With PBE0-D3(BJ)//ωB97X-D3(BJ), we obtain for the metathesis reaction SiCl4 + AlH3 → SiHCl3 + AlH2Cl in the gas phase (remark: not checked against measurements) a molar reaction enthalpy ΔrH at T = 298 K of -75.7 kJ/mol.
With ωB97M-V//ωB97X-D3(BJ), we obtain for the breakup of the free negative ion IrF2(NH2)⁻ into IrF(NH2)⁻ and F fragments (remark: not checked against measurements) an E_diss at 0 K of 3.97 eV.
Calculations on an H atom (of a hydroxyl; nearest O at 0.971 and 2.22 Å; its O has Zn at 2.08 Å (which has 4 O), In at 2.24 Å (6 O), In at 2.24 Å (5 O)) at interstitial H (charge -1; as a hydroxyl; nearest metals Zn at 2.4 Å, Zn at 2.4 Å, In at 2.6 Å, In at 2.7 Å and In at 2.9 Å) in non-crystalline In–Ga–Zn oxide with [In]:[Ga]:[Zn] = 3:1:2 with HSE06 on r2SCAN geometries (remark: such values missed their lab check, which had only other elements; a learned potential made the glass; the structure isn't a minimum in HSE06; it may ionize in a larger cell; metals trap two of the electrons, and in HSE06 such forms are almost never as stable as charge +1; includes a lasting rearrangement of the glass) yield a nuclear quadrupole coupling constant C_Q of ²H of 0.284 MHz and an asymmetry parameter η of the electric field gradient tensor of 0.04.
With DFT (r2SCAN), we obtain for SiC [P63mc] (4H polytype, in uniaxial strain normal to (11-20), lateral lattice held) a lowest phonon frequency at 21% tensile strain (small-supercell wavevectors, translational modes excluded, negative if imaginary) of 5.38 THz.